First-principles data

MoN (space group P6_3/mmc, no. 194) | PBEsol | electronic density of states near the Fermi level (within about 0.2 eV) 0.375 states/eV per atom
Se4SnTi (space group P-3m1, no. 164) | PBE+D3(BJ) | electronic density of states near the Fermi level (within about 0.2 eV) 0.213 states/eV per atom | VRH shear modulus G 21.69 GPa | Young's modulus (Voigt–Reuss–Hill average) 54.68 GPa | elastic stiffness coefficient c11 111.9 GPa | elastic stiffness coefficient c12 28.16 GPa | elastic stiffness coefficient c13 16.70 GPa
Ti2NiCN2 (space group P3m1) | PBE | electronic density of states near the Fermi level (within about 0.2 eV) 0.506 states/eV per atom
NiCu (space group Pm-3m) | LDA (remark: doubtful) | electronic density of states near the Fermi level (within about 0.2 eV) 1.216 states/eV per atom
ordered Zr0.2Ti0.4Hf0.4N (space group R3m, no. 160), on the lattice of ZrTi2Nb2N5 | r²SCAN | electronic density of states near the Fermi level (within about 0.2 eV) 0.332 states/eV per atom
CoAg2Al (space group P3m1), +0.75% uniaxial strain along [11-20] | PBEsol | electronic density of states near the Fermi level (within about 0.2 eV) 0.649 states/eV per atom | average electron speed at the Fermi level 3.888 10⁵ m/s | degree of spin polarisation around EF -38.24 % | energy relative to the unstrained structure 0.280 meV atom⁻¹ | uniaxial normal stress (compression negative) 0.898 GPa
As2I2SbTa (space group P-6m2, no. 187) | LDA (VWN) | electronic density of states near the Fermi level (within about 0.2 eV) 0.761 states/eV per atom
RuCoSi2 (space group P21), -4.5% biaxial strain in the (001) plane | vdW-DF-cx | electronic density of states near the Fermi level (within about 0.2 eV) 0.678 states/eV per atom
AuCuSn2 (space group P-3m1, no. 164), -1.2% uniaxial strain along [0001] | RPBE | electronic density of states near the Fermi level (within about 0.2 eV) 0.314 states/eV per atom | average electron speed at the Fermi level 11.51 10⁵ m/s
AuZn2 (space group Fm-3m), on the lattice of AuAl2 | PBEsol | electronic density of states near the Fermi level (within about 0.2 eV) 0.358 states/eV per atom | average electron speed at the Fermi level 11.40 10⁵ m/s | elastic stiffness coefficient c11 90.64 GPa | elastic stiffness coefficient c12 92.31 GPa | elastic stiffness coefficient c44 -0.15 GPa
MoPdGe (space group P4/nmm) | TPSS | electronic density of states near the Fermi level (within about 0.2 eV) 0.632 states/eV per atom
Bi2PbSn (space group R3m, no. 160) | revPBE+D3(BJ) | electronic density of states near the Fermi level (within about 0.2 eV) 0.555 states/eV per atom | average electron speed at the Fermi level 9.538 10⁵ m/s
ordered TiSi0.75Ge0.25 (space group P2/m, no. 10), at 5 GPa | PBEsol | electronic density of states near the Fermi level (within about 0.2 eV) 0.570 states/eV per atom
TaSnPtS6 (space group P3m1), at 3 GPa | LDA | electronic density of states near the Fermi level (within about 0.2 eV) 0.230 states/eV per atom
Fe (space group Fm-3m, no. 225) | AM05 (remark: doubtful) | electronic density of states near the Fermi level (within about 0.2 eV) 1.606 states/eV per atom | average electron speed at the Fermi level 3.760 10⁵ m/s
ordered Sn0.6Ge0.4 (space group P4/mbm, no. 127), +0.5% uniaxial strain along [110] | revTPSS | electronic density of states near the Fermi level (within about 0.2 eV) 0.479 states/eV per atom